First-principles data

Compound & Symmetry & Case & Theory & Remark & Result & expt. \\
\hline
V2Co4PtGeSi4 & I4mm & at 7.5 GPa & PBEsol & - & density of electronic states g(E) within roughly 0.4 eV on either side of the Fermi level 0.661 states/eV per atom; largest on-site spin moment 0.000 Bohr magnetons & - \\
cadmium tin arsenide (CdSnAs₂) & Ama2 & - & MACE-MPA-0 (machine-learned potential) & - & V/N 29.7 Å³ per atom & - \\
Pt4NiHg & P4/mmm & - & PBEsol & - & magnetization M 0.24 μ_B/atom & - \\
Ta3HfO8 & I-42m & on the lattice of Ta3TiO8 & r2SCAN+D3(BJ)-ATM & - & density of electronic states g(E) within roughly 0.4 eV on either side of the Fermi level 0.924 states/eV per atom & - \\
CO2 & P42/mnm & at 2 GPa & HSE06+D3 & - & calculated smallest direct gap 9.039 eV; hole eff. mass (directional harmonic avg.) 2.487 mₑ; median photon energy of the optical transitions 11.59 eV & - \\
BaLaFeSnO₆ & Pc & - & PET-OMat-S (machine-learned potential) & not the ground state & Hill-averaged shear modulus GH 66.95 GPa; Hill Young's modulus EH 173.6 GPa; Hill-averaged Poisson ratio 0.296; vL (polycrystal) 5.902 km s⁻¹; transverse wave speed cT in a polycrystalline solid 3.175 km s⁻¹; Debye temperature ΘD from the average sound velocity 441.4 K & - \\
U₂PN₂ & I4/mmm & - & BEEF-vdW & - & ΔEf -1.29 eV per atom & - \\
bismuth germanate (Bi₄Ge₃O₁₂) & I4/mmm & uniaxial strain ε = +4.5% along [110] & vdW-DF3-opt1 & - & calculated band-gap energy 0.82 eV & unstrained Bi4Ge3O12 (eulytite, I-43d): band gap 4.1 eV (298 K, approximate) \\
Ba₃Ca₂Nb₄O₁₅ & P3m1 & - & HSE06 & - & V/N 13.7 Å³ per atom & - \\
NpCuSe₂ & P2₁/c & - & OFR2 & doubtful: it includes the strain energy of another functional's geometry & ΔEf -0.88 eV per atom & - \\
CsBaP & P4/nmm & - & LDA & - & V/N 38.5 Å³ per atom & - \\
Fe₉Al₂In & P3̄m1 & - & HSE06 & - & calculated band-gap energy 0.00 eV & - \\
NaLa₂O₃H & Immm & - & PBEsol & - & ΔEf -2.32 eV per atom & - \\
Cd₃BeS₂Te₂ & Pm & -0.75% (001) biaxial strain & HLE17 & - & calculated smallest direct gap 1.218 eV & - \\
scheelite LuNbO4 & I41/a & - & PBEsol & - & V/N 11.7 Å³ per atom & - \\
PbCdSnSe₃ & Imm2 & - & PET-OMat-S (machine-learned potential) & - & lowest zone-center optical phonon frequency (negative if imaginary) -49.30 cm^-1 & - \\
γ-Cu₃Sn & - & - & r2SCAN & - & density of electronic states g(E) within roughly 0.2 eV on either side of the Fermi level 0.203 states/eV per atom; average Fermi velocity 12.90 10⁵ m/s & - \\
TiPd2Au4 & C2/m & - & WC & - & calculated band-gap energy 0.00 eV & - \\
CdI2-type nickel dioxide & - & uniaxial strain ε = -0.8% along [11̄00] & MGGAC & doubtful & electron effective mass m* 0.92 mₑ & - \\
CrFe₅Pt & R3m & - & PBEsol & - & density ρ 10.60 g/cm^3; average distance from each atom to its closest neighbor 2.475 angstrom; lattice parameter along the a axis 2.586 angstrom; cell length c 42.68 angstrom; average distance from the Pt site to its 12 nearest neighbors 2.629 angstrom & - \\
MgNi₆Ga & P4/mmm & - & PBEsol+DMFT & - & largest long-lived d-shell local moment in the paramagnetic state 0.229 Bohr magnetons; max. d-shell μ_inst 1.014 Bohr magnetons; quasiparticle mass renormalisation 1.857 & - \\
TaV₅Rh₂ & P4̄m2 & -2% (001) biaxial strain & BEEF-vdW & - & strain energy 17.45 meV per atom; mean in-plane stress σ∥ (positive = tensile) -9.760 GPa & - \\
Ba₅Ga₆ & P6̄m2 & lattice fixed to that of Ba₅Al₆ & r2SCAN & - & bulk modulus K 23 GPa & - \\
HfMoSnS₆ & Cm & - & rev-vdW-DF2 & - & density of electronic states g(E) within roughly 0.2 eV on either side of the Fermi level 0.349 states/eV per atom & - \\
TiCoGeSi & Pmn2₁ & - & PBEsol+DMFT & - & largest long-lived d-shell local moment in the paramagnetic state 0.111 Bohr magnetons; max. d-shell μ_inst 1.639 Bohr magnetons; quasiparticle mass renormalisation 1.242 & - \\
FeRh₂Ga₃ & P4/mmm & - & HSE06 & - & bulk modulus K 212 GPa & - \\
C9H6AuClN3PS3 & P-1 & at 6 GPa & r2SCAN+D4 & doubtful & electron effective mass m* 3.49 mₑ & - \\
delta-potassium hexafluoroaluminate & - & -1% (001) biaxial strain & PBEsol & - & strain energy 1.442 meV per atom; mean in-plane stress σ∥ (positive = tensile) -1.164 GPa & - \\
C₁₀H₆O₆ & C2/c & - & r2SCAN+D4 & - & calculated band-gap energy 2.56 eV & - \\
double perovskite Ba₂ZnMoO₆ & - & - & PBEsol & - & V/N 13.1 Å³ per atom & - \\
CuMn₂Al₃ & P4/mmm & - & PBEsol+SOC & - & calculated band-gap energy 0.00 eV & - \\
Sb2S3 & R-3c & on the lattice of Sb2Se3 & MVS & - & calculated smallest direct gap 1.592 eV & unstrained Sb2S3 (Pnma): smallest direct gap 1.72 eV (single crystal, optical absorption) \\